Within r²SCAN, a V_O filled by one H in amorphous In-Sn-O, In:Sn = 5:1 (q = 0, d(H–In) = 1.80 Å, 2.00 Å, d_min(H···O) = 2.32 Å) (remark: a learned potential made the glass) is found to have a Bader charge of H of -0.39 e.
Within r²SCAN, an additional H atom in a-W64B20N16 (in one cell, at the most stable site, with nearby atoms W 1.85, W 1.88, B 2.26 Å away) (remark: a learned potential made the glass) is found to have a Bader charge on H of -0.40 e, a rough estimate of the partial volume of hydrogen of 1.1 Å^3 and a largest displacement of any host atom (here B) of 0.16 Å.
Interstitial H in Ta5N6 (space group P63/mcm) (most stable site, H next to 1 N, host N displaced off the lattice sites) was studied in r²SCAN (remark: the real crystal is probably full of vacancies, unlike this ideal one), where its Bader charge on H equals 0.43 e and its volume of the H atom's Bader basin equals 2.2 Å^3.
Within r²SCAN, an O vacancy holding one H in amorphous In-Ga-Mg oxide (In:Ga:Mg = 1:1:1) (charge 0, with H bonded to Ga at 1.60 Å, Ga at 2.16 Å, and 2.53 Å from the nearest O) (remark: a learned potential made the glass) is found to have a Bader charge of H of -0.47 e.
Interstitial hydrogen in columbium (space group Im-3m, cubic) (108-atom host supercell) was studied in r²SCAN, where its Bader charge on H equals -0.68 e, its d_min(H-Nb) equals 1.92 Å, its number of atoms in the first coordination shell around H equals 4, its trace of the relaxation volume tensor equals 3.0 Å^3, its minimum principal value of the elastic dipole tensor P_ij equals 3.2 eV and its second-highest elastic dipole eigenvalue equals 3.2 eV.
Within r²SCAN, an additional H atom in a-Ru80P20 (single-cell value, topmost saddle of the optimal percolation path, neighbors Ru (1.69 Å), Ru (1.71 Å), Ru (1.75 Å)) (remark: a learned potential made the glass) is found to have a Bader charge on H of -0.21 e, a rough estimate of the partial volume of hydrogen of 3.7 Å^3 and a largest displacement of any host atom (here Ru) of 0.24 Å.
Within r²SCAN, V_OH defect (one H inside an O vacancy) in a-Al-Sn-Zn-O with Al:Sn:Zn = 1:2:4 (charge state 0, H bonded to Sn (1.74 Å), closest O 2.63 Å away from H) (remark: a learned potential made the glass) is found to have a Bader charge of H of -0.41 e.